DFT results

Hf9W4Co (space group P63/mmc) by GGA-PBE => net moment 0.00 μB per atom
SeTeV, 2D sheet, +1.5% in-plane uniaxial strain perpendicular to the shortest lattice vector by GGA-PBE => net moment 0.31 μB per atom
RbMnSb (rubidium manganese antimonide) (space group P4/nmm), cell parameters taken from CsMnSb by GGA-PBEsol => net moment 0.00 μB per atom
CrTaTe4 (chromium tantalum telluride), 2D sheet by RPBE => net moment 0.45 μB per atom
Li4Fe3O6 (lithium iron oxide) (space group P1) by PBE+U => net moment 0.00 μB per atom
intermetallic RuCoNi2Al5 (space group Pmm2), pressurized to 16 GPa by RPBE (remark: doubtful) => net moment 0.15 μB per atom
CoK2O7P2 (space group P-421m) by r²SCAN => net moment 0.00 μB per atom
intermetallic MnFePt3Ni3 (space group P-4m2), biaxially strained by -3% in the (001) plane by r²SCAN => net moment 1.31 μB per atom
HfNbTi2O8 (hafnium niobium titanium oxide) (space group Pmmm), biaxially strained by -2% in the (100) plane by GGA-PBE => net moment 0.03 μB per atom
intermetallic FeIr (space group R-3m) by GGA-PBE => net moment 0.00 μB per atom
intermetallic Fe2Co3PtNi2 (space group Pmmm), ε_biax = -3% in the (001) plane, all other strains zero by GGA-PBEsol => net moment 1.43 μB per atom
ZnTiFeO4 (zinc titanium iron oxide) (space group P4122) by PBE+U => net moment 0.00 μB per atom